Crystal  Space group  Case  Functional  Result
antimony sulfide  C2/m  (001) in-plane biaxial strain of -1.5%  PBE+D3(BJ)  energy relative to the unstrained cell 2.500 meV/atom; mean in-plane stress, positive in tension -1.130 GPa
LuCuH2F2  R3m  -  PBE+D3(BJ)  density 5.913 g/cm³; mean distance to the nearest neighbour 2.033 Å; lattice constant a 3.486 Å; lattice constant c 22.30 Å; mean distance from the Cu site to its 3 nearest neighbours 2.028 Å